Li₂KAs (space group Pmmn) | r2SCAN+rVV10 | volumetric mass density: 2.32 g/cm^3 | energy above the convex hull of competing phases: -13 meV/atom | cohesive energy E_c: 2.52 eV/atom
NiMg₄ (space group P4/nbm) | r2SCAN | volumetric mass density: 2.55 g/cm^3 | energy above the convex hull of competing phases: 131 meV/atom | cohesive energy E_c: 2.24 eV/atom | DOS at the Fermi level: 0.31 per eV per atom
SnPd₆Y₂ (space group P3̄m1) | r2SCAN+rVV10 | volumetric mass density: 9.33 g/cm^3 | energy above the convex hull of competing phases: 85 meV/atom | cohesive energy E_c: 5.09 eV/atom | DOS at the Fermi level: 0.42 per eV per atom
PdRu₃Nd₂ (space group R3̄m) | r2SCAN | volumetric mass density: 10.33 g/cm^3 | energy above the convex hull of competing phases: 34 meV/atom | DOS at the Fermi level: 0.49 per eV per atom
Ga3AlP4 (space group P-43m) | r2SCAN | volumetric mass density: 3.67 g/cm^3 | energy above the convex hull of competing phases: 3 meV/atom | cohesive energy E_c: 3.78 eV/atom
GdCuGa2 (space group Cmcm) | BEEF-vdW | volumetric mass density: 7.94 g/cm^3 | energy above the convex hull of competing phases: 19 meV/atom | DOS at the Fermi level: 0.43 per eV per atom
ScZnKS₃ (space group Cmcm) | r2SCAN | volumetric mass density: 3.00 g/cm^3 | energy above the convex hull of competing phases: 20 meV/atom | cohesive energy E_c: 4.20 eV/atom
TbFe2Al (space group P-3m1) | r2SCAN | volumetric mass density: 7.34 g/cm^3 | energy above the convex hull of competing phases: 67 meV/atom | DOS at the Fermi level: 0.60 per eV per atom
Al₄Mo₂Zr (space group I4/mmm) | r2SCAN | volumetric mass density: 5.66 g/cm^3 | energy above the convex hull of competing phases: 35 meV/atom | cohesive energy E_c: 4.88 eV/atom | DOS at the Fermi level: 0.46 per eV per atom
AlGa₂N₃ (space group Cmc2₁) | r2SCAN+rVV10 | volumetric mass density: 5.25 g/cm^3 | energy above the convex hull of competing phases: 1 meV/atom | cohesive energy E_c: 5.07 eV/atom
NiZr₂Ge₂ (space group C2/m) | r2SCAN | volumetric mass density: 7.61 g/cm^3 | energy above the convex hull of competing phases: 18 meV/atom | cohesive energy E_c: 5.59 eV/atom | DOS at the Fermi level: 0.57 per eV per atom
AlCo₂Zr₂ (space group Immm) | r2SCAN | volumetric mass density: 6.84 g/cm^3 | energy above the convex hull of competing phases: 68 meV/atom | cohesive energy E_c: 5.26 eV/atom | DOS at the Fermi level: 0.62 per eV per atom
Cu2MgSiTeSe3 (space group Pmn21) | r2SCAN+rVV10 | volumetric mass density: 4.90 g/cm^3 | energy above the convex hull of competing phases: 57 meV/atom | cohesive energy E_c: 3.73 eV/atom
Y₃As₂Te (space group P3̄m1) | r2SCAN | volumetric mass density: 5.75 g/cm^3 | energy above the convex hull of competing phases: 1 meV/atom | cohesive energy E_c: 5.19 eV/atom | DOS at the Fermi level: 0.23 per eV per atom
Ca2Rh3In (space group R-3m) | r2SCAN | volumetric mass density: 7.29 g/cm^3 | energy above the convex hull of competing phases: 9 meV/atom | cohesive energy E_c: 4.34 eV/atom | DOS at the Fermi level: 0.52 per eV per atom
InRb₂Ge₄As₇ (space group Cm) | r2SCAN+rVV10 | volumetric mass density: 4.73 g/cm^3 | energy above the convex hull of competing phases: 38 meV/atom | cohesive energy E_c: 3.26 eV/atom
Ir₂AgO₆ (space group P3̄1m) | r2SCAN | volumetric mass density: 8.97 g/cm^3 | energy above the convex hull of competing phases: 54 meV/atom | cohesive energy E_c: 4.43 eV/atom | DOS at the Fermi level: 0.45 per eV per atom
HfCl (space group R3̄m) | r2SCAN+rVV10 | volumetric mass density: 8.19 g/cm^3 | energy above the convex hull of competing phases: -128 meV/atom | cohesive energy E_c: 5.53 eV/atom | DOS at the Fermi level: 0.18 per eV per atom
GdIn (space group P4/mmm) | r2SCAN | volumetric mass density: 8.40 g/cm^3 | energy above the convex hull of competing phases: -58 meV/atom | cohesive energy E_c: 3.82 eV/atom | DOS at the Fermi level: 0.60 per eV per atom
CrF₃ (space group R3̄c) | r2SCAN+U | volumetric mass density: 3.90 g/cm^3; vs observed: density = 3.8 g/cm³ (288 to 298 K)
Ga₁₃Nb₅ (space group Cmmm) | r2SCAN | volumetric mass density: 7.96 g/cm^3 | energy above the convex hull of competing phases: -5 meV/atom | cohesive energy E_c: 4.20 eV/atom | DOS at the Fermi level: 0.29 per eV per atom
Ti5Mn4Ag (space group P4/mmm), no spin | r2SCAN | volumetric mass density: 6.79 g/cm^3 | cohesive energy E_c: 3.98 eV/atom | DOS at the Fermi level: 0.957 per eV per atom
LuCuSn (space group P63mc) | r2SCAN | volumetric mass density: 9.69 g/cm^3 | energy above the convex hull of competing phases: 14 meV/atom | cohesive energy E_c: 4.43 eV/atom | DOS at the Fermi level: 0.12 per eV per atom
NdCaTe₂ (space group P4/nmm) | r2SCAN+rVV10 | volumetric mass density: 5.77 g/cm^3 | energy above the convex hull of competing phases: -2 meV/atom | DOS at the Fermi level: 0.21 per eV per atom
L12 Pd3Au (space group Pm-3m) | OFR2 | volumetric mass density: 14.06 g/cm^3 | DOS at the Fermi level: 1.41 per eV per atom
Pb7Bi4Se13 (space group C2/m) | r2SCAN | volumetric mass density: 7.68 g/cm^3 | energy above the convex hull of competing phases: 5 meV/atom | cohesive energy E_c: 3.14 eV/atom; vs observed: density = 7.96 g/cm³ (monoclinic, single crystal, 298 K, X-ray density)
Pt₅YAs (space group P4/mmm) | r2SCAN | volumetric mass density: 15.87 g/cm^3 | energy above the convex hull of competing phases: -24 meV/atom | cohesive energy E_c: 5.82 eV/atom | DOS at the Fermi level: 0.26 per eV per atom
Gd3InO6 (space group Ia-3) | r2SCAN+rVV10 | volumetric mass density: 7.57 g/cm^3 | energy above the convex hull of competing phases: 44 meV/atom | cohesive energy E_c: 6.53 eV/atom
Rh4Sb3Te5 (space group R3) | r2SCAN | volumetric mass density: 8.71 g/cm^3 | energy above the convex hull of competing phases: 15 meV/atom | cohesive energy E_c: 3.92 eV/atom | DOS at the Fermi level: 0.38 per eV per atom
RhTi7Si8O28 (space group C2) | r2SCAN+U | volumetric mass density: 3.80 g/cm^3 | energy above the convex hull of competing phases: 111 meV/atom
MoZr₃N₆ (space group Cmc2₁) | r2SCAN | volumetric mass density: 6.06 g/cm^3 | energy above the convex hull of competing phases: 20 meV/atom | cohesive energy E_c: 6.51 eV/atom
AuCu3-type ScIn3 (space group Pm-3m) | r2SCAN | volumetric mass density: 7.14 g/cm^3 | energy above the convex hull of competing phases: -18 meV/atom | cohesive energy E_c: 3.20 eV/atom | DOS at the Fermi level: 0.52 per eV per atom